compound	case	method	hydrogen-bond length from H to F or N [Å]
β-phase Si3N4 (0001) surface with areal densities of 6.0 NH2/nm² and 6.0 NH/nm²	band of the symmetric N-H stretch of hydrogen-bonded NH2 bonded to Si (one mode per cell) at the reacting site before the step N-MoF5* + NH3 → N-MoF4(NH2)* + HF (earlier: MoF6 binds at N-H and loses F as HF; one surface proton had also moved), 1.5 nm² cell	r²SCAN+rVV10	2.38